Compound & System & Method & Remark & Initial-state Zn 1s core-level shift (CLS) from the mean Zn binding energy in the defect-free film [eV] & Initial-state Zn 1s core-level shift (CLS) from the same atom's binding energy in the pristine structure [eV] \\
\hline
InGaZnO$_{4}$ (amorphous) & Zn atom (neighbours O at 1.86, 2.07 and 2.10 Å; H at 1.59 Å; nearest metal Ga at 2.72 Å; 1.59 Å from the defect) at interstitial H (charge -1; as H on metal; nearest metals Zn at 1.6 Å, Zn at 1.7 Å, Ga at 2.5 Å, Ga at 2.8 Å and In at 3.5 Å) & r2SCAN & not checked against measurements; a learned potential made the glass; usually not the lowest form at this charge; includes a lasting rearrangement of the glass; without the cell's charged background, about 0.2 eV higher per unit of positive charge; with the core hole its sign may differ & 0.87 & 0.26 \\